Simulation summary

formula & space group & theory & clamped-ion permittivity ε∞ computed with the r2SCAN functional \\
\hline
ordered HgGeAs0.5P1.5 & No. 5 & r²SCAN & 16.27 \\